{"formula": "spinel Lu₂MgSe₄", "xc": "r2SCAN+rVV10", "electron density of states mass [m_e]": 0.38, "effective density of conduction states at 300 K [per cm³]": 6e+18, "distance to the next conduction band [eV]": 0.51, "hole mass [m_e]": 0.89, "hole density of states mass [m_e]": 2.1, "effective density of valence states at 300 K [per cm³]": 7.4e+19}
{"formula": "Ba₃Pd₂Zn₉", "sg": "Immm", "xc": "DFT-r2SCAN", "states at the Fermi level per eV per atom of its element (Ba 5d)": 0.66, "states at the Fermi level per eV per atom of its element (Pd 4d)": 0.17, "states at the Fermi level per eV per atom of its element (Zn 3d)": 0.006}
{"formula": "SrGeO₄H₂", "sg": "I4̄2d", "xc": "r2SCAN + SOC", "r2SCAN gap with the coupling [eV]": 4.98}
{"formula": "ZrPtZn2", "sg": "Cmcm", "xc": "DFT-r2SCAN", "mean Bader basin volume (Zr) [Å³]": 14.8, "mean Bader basin volume (Pt) [Å³]": 23.1, "mean Bader basin volume (Zn) [Å³]": 14.1}
{"formula": "Rb₃MnGe₂Br₉", "sg": "P3̄m1", "xc": "r2SCAN+U+rVV10", "volume [Å³/atom]": 31.9}
{"formula": "CrVO4-type TlPO₄", "xc": "DFT-r2SCAN", "hole mass (along a) [m_e]": 1.6, "hole mass (along c) [m_e]": 1.7, "hole mass (along b) [m_e]": 2.0}
{"formula": "Ni₂AgAl₃", "sg": "P4/mmm", "xc": "DFT-r2SCAN", "volume [Å³/atom]": 13.2}
{"formula": "Sr₃LaCu₂O₈", "sg": "Amm2", "xc": "DFT-r2SCAN", "electrons per atom (filled shells, O 2p)": 5.1, "band centre from the Fermi level (filled shells, O 2p) [eV]": -2.41}
{"formula": "C₁₅H₇FO₂", "sg": "P1̄", "xc": "r2SCAN+rVV10", "energy above hull [meV/atom]": 262, "cohesive energy [eV/atom]": 5.71, "density [g/cm³]": 1.59}
{"formula": "Ca₃Cu₃Si", "sg": "C2/m", "xc": "DFT-r2SCAN", "field gradient Vzz (Si) [×10²¹ V/m²]": 0.58, "field gradient's asymmetry (Si)": 0.62}
{"formula": "La₂Ni₄CuGa₃", "sg": "P4̄m2", "xc": "DFT-r2SCAN", "interband ε2 (3 eV)": 10, "interband ε2 (5 eV)": 5.7}
{"formula": "Au₇GaGe₂", "sg": "Cmmm", "xc": "DFT-r2SCAN", "plasma frequency [eV]": 4.70, "rms Fermi velocity [×10⁵ m/s]": 7.31, "resistivity times mean free path [×10⁻¹⁶ Ω m²]": 17.3, "lowest plasma frequency [eV]": 4.20, "highest plasma frequency [eV]": 5.51, "resistivity times mean free path along best axis [×10⁻¹⁶ Ω m²]": 13.4}
{"formula": "Hf₂Sn", "sg": "Pnma", "xc": "DFT-r2SCAN", "permittivity at 633 nm (ε1)": 4.3, "permittivity at 633 nm (ε2)": 23}
{"formula": "Cm", "sg": "Fm3̄m", "xc": "DFT-r2SCAN", "formation energy with spin-orbit coupling [eV/atom]": -0.011, "states at Fermi level with spin-orbit coupling [per eV per atom]": 1.01}
{"formula": "TaMn₂Co₃", "sg": "Cmmm", "xc": "DFT-r2SCAN", "energy of formation [eV/atom]": -0.24}
{"formula": "Rb₂ScPuTe₄", "sg": "P2/m", "xc": "r2SCAN+rVV10", "net moment [μB/atom]": 0.00}
{"formula": "YbPd2As2", "sg": "I4/mmm", "xc": "DFT-r2SCAN", "energy of formation [eV/atom]": -0.82}
{"formula": "Ba₆Sc₂Ga₄O₁₅", "sg": "P2/c", "xc": "DFT-r2SCAN", "distance to the next valence band [eV]": 0.00}
{"formula": "NbRuZn4", "sg": "F-43m", "xc": "DFT-r2SCAN", "plasma frequency [eV]": 2.80, "rms Fermi velocity [×10⁵ m/s]": 2.97, "resistivity times mean free path [×10⁻¹⁶ Ω m²]": 18.9}
{"formula": "Sr₇Sn₃O₂", "sg": "Cmmm", "xc": "DFT-r2SCAN", "states at the Fermi level [per eV per atom]": 0.35}
{"formula": "NiRhGaAl", "sg": "Pmmm", "xc": "DFT-r2SCAN", "states at the Fermi level per eV per atom of its element (Ni 3d)": 0.53, "states at the Fermi level per eV per atom of its element (Rh 4d)": 0.51, "states at the Fermi level per eV per atom of its element (Ga 4s)": 0.033, "states at the Fermi level per eV per atom of its element (Ga 4p)": 0.23, "states at the Fermi level per eV per atom of its element (Al 3p)": 0.24}
{"formula": "SrIrGa2", "sg": "Pmmn", "xc": "DFT-r2SCAN", "unscreened plasma energy of free electrons [eV]": 3.36, "least unscreened plasma energy over polarisations [eV]": 1.68, "lowest plasmon [eV]": 13.75, "plasmonic quality −ε1/ε2 at 633 nm": 0.22, "sunlight absorbed by an opaque piece [%]": 46, "daylight through a 10 nm film [%]": 38}
{"formula": "Cu₁₁In₉", "sg": "P2/m", "xc": "DFT-r2SCAN", "states at the Fermi level per eV per atom of its element (Cu 3d)": 0.063, "states at the Fermi level per eV per atom of its element (In 5s)": 0.064, "states at the Fermi level per eV per atom of its element (In 5p)": 0.27}
{"formula": "Mo₂Cu₃Ga₈", "sg": "I4̄3d", "xc": "DFT-r2SCAN", "mean Bader charge (Mo) [e]": 0.12, "mean Bader charge (Cu) [e]": -0.28, "mean Bader charge (Ga) [e]": 0.07}